Computed values

Q: What does r2SCAN+rVV10 give for the Cs3SnTe3 (1 0 1) surface (C2/c)?
A: The specific surface energy is 0.3 J/m2.

Task: estimate the DFT-r2SCAN result for Ba3ZrRu2O9 (P63/mmc).
Answer: crystallographic density Dx 6.77 g/cm3, E_hull (compound itself excluded from the hull) 6 meV atom⁻¹, energy of cohesion 5.90 eV atom⁻¹ and total DOS at the Fermi energy 0.28 per eV per atom

Task: estimate the r2SCAN+rVV10 result for Ag2CdSiTeSe3 (P1).
Answer: V/N 26 Å³ per atom

Q: What does r2SCAN+D4 give for La2O2Te (I4/mmm)?
A: The shear modulus is 37 GPa and the Young modulus is 96 GPa.